Computed values

Rb3Br2Cl in I4/mmm; r2SCAN+rVV10; formation energy per atom: -2.1 eV atom⁻¹
Li2MgSiO4 in Pc, (010) surface; band alignment (HSE06, as a correction to r2SCAN+rVV10); energy difference EC − E(H⁺/H₂) at pH 7 (HSE06, vacuum scale): 3.87 eV; E(O₂/H₂O) − EV (HSE06, pH 7): 1.86 eV; minimum HSE06 band-edge margin of the lowest-energy surface for straddling the water redox potentials at neutral pH: 1.86 eV
NiV2O6 in C2/m, (100) surface, on: anion; r2SCAN+U; anion-site hydrogen adsorption energy ΔE_ads: -0.82 eV
orthorhombic BaCd2O3 in Pmmn; HSE; calculated direct band gap: 2.46 eV
monoclinic Zn3TeS2 in Cc; r2SCAN+rVV10; atomic volume: 22 Å³/atom
orthorhombic Ti6SiC4 (130) in Cmcm; r²SCAN (remark: on (130), O next to Ti, H to C and Ti); dissociation barrier of adsorbed H2O (r2SCAN): 0.18 eV; transition-state (TS) energy for H2O splitting at the r2SCAN level: -0.741 eV
D1a MoNi4; r²SCAN; modulus of rigidity: 97 GPa; Young's modulus (Y): 258 GPa; vs observed: Ni0.8Mo0.2 (alloy, Fm-3m): Young's modulus 189 GPa (film, electrodeposited, 29 wt% Mo, about 6 nm grains, nanoindentation)
trigonal trimagnesium diarsenide, non-spin-polarized; r2SCAN+rVV10; density: 3.52 g cm⁻³; cohesive energy: 3.07 eV atom⁻¹; vs observed: Mg3As2 (phase not stated): density 3.15 g/cm³ (298 K)
alpha-strontium carbodiimide (111); r²SCAN; γ_surf: 0.6 J/m2
orthorhombic Ba3PbO4 in Pmn21; r²SCAN; net magnetic moment μ: 0.0 μ_B/atom
BaGa2Se4 in P4/nbm; r2SCAN+rVV10; net magnetic moment μ: 0.0 μ_B/atom
orthorhombic CsLi2BS3 in Pnma; r2SCAN+rVV10; formation energy per atom: -1.3 eV atom⁻¹
tetragonal HfCd in P4/nmm; r²SCAN; {001} Wulff area fraction: 24.3 %
MgHg2Se3 in Imm2, interstitial N; r2SCAN+rVV10; N binding energy (one added atom): -2.88 eV; V(host + one N atom) − V(host): 8.3 Å^3; net cell magnetic moment change ΔM for one added N atom: 1 μB
orthorhombic HfRhGa2 in Cmcm; r²SCAN; modulus of rigidity: 64 GPa; Young's modulus (Y): 170 GPa
SrCu9Si4 in I4/mcm, (301) surface; r²SCAN; γ_surf: 1.6 J/m2
Zr3Si2 in P4/mbm; GGA-PBEsol; atomic volume: 18 Å³/atom
MgHg2CdS4 in I-42m; an optimally tuned hybrid with spin-orbit coupling; calculated energy band gap: 2.2 eV
ScB3O6 in C2; r²SCAN; density: 2.51 g cm⁻³; energy relative to the most stable decomposition products: 40 meV/atom; cohesive energy: 6.81 eV atom⁻¹
hexagonal FeCo6Ge in P-6m2; r²SCAN; atomic volume: 11 Å³/atom
hexagonal Hf10Ga3Sb3 in P-62m; r²SCAN; atomic volume: 20 Å³/atom
tetragonal Ga2AsS in P4/mmm; r²SCAN; density: 5.63 g cm⁻³; energy relative to the most stable decomposition products: 310 meV/atom; cohesive energy: 3.18 eV atom⁻¹; DOS at the Fermi level: 0.22 per eV per atom
orthorhombic diarsenic pentoxide (As2O5) in P212121; HSE; calculated direct band gap: 3.76 eV
HfCu2Al5 in I4/mmm; r²SCAN; current spin polarisation (positive for majority spin): 0.00 %; smallest unscreened plasma frequency for any polarisation direction: 3.91 eV; ħω_p (largest principal component): 6.09 eV; product of bulk resistivity and electron mean free path: 14.6 10⁻¹⁶ Ω m²; ρ × λ (best axis): 12.2 10⁻¹⁶ Ω m²; resistivity scaling figure of merit ρ0 × λ (worst axis): 23.8 10⁻¹⁶ Ω m²
triclinic Na2BSO4F3 (101) in P-1; r2SCAN+rVV10; γ_surf: 0.4 J/m2
Mg2ZnS3 in Cmc21, (100) surface; r²SCAN; γ_surf: 0.6 J/m2
hexagonal potassium calcium fluorocarbonate (KCa(CO3)F) in P-6m2; HSE; calculated direct band gap: 6.22 eV
BiMg2O4 in Fd-3m, neutral Bi vacancy; r²SCAN; change in total supercell magnetisation on introducing a vacancy: 0.01 μB
γ-cobalt(II) metavanadate in P-1; r2SCAN+U; density: 4.28 g cm⁻³; energy relative to the most stable decomposition products: -2 meV/atom
ScMnPt6 in P4/mmm, (111) surface; r²SCAN; γ_surf: 2.0 J/m2
Hf2NbPb in P4/mmm, (110) surface, sites: 2; RPA, on RPBE's structures; CO adsorption energy (RPA): -2.68 eV
rhombohedral Ti8O13 in R-3; r2SCAN+U; bulk modulus B0: 162 GPa